1. BaInP (P63/mmc), on the lattice of BaAgP: GGA-PBEsol ⟨dNN⟩ 2.831 angstrom, average distance from the In site to its 3 nearest neighbors 2.557 angstrom
2. SC16 gallium monoarsenide, +1% [110] uniaxial strain: bond-order (force field) strain energy -49.98 meV atom⁻¹, applied uniaxial stress (σ > 0 for tension) 1.916 GPa